DFT results

scalar-relativistic Hartree-Fock run on Pd + Cd system (two neutral atoms in free space), lowest electronic state found, head-on collision, by centre-of-mass energy (remark: not checked against measurements) finished: distance of closest approach (at 1000 eV) = 0.706 Å, distance of closest approach (at 3000 eV) = 0.509 Å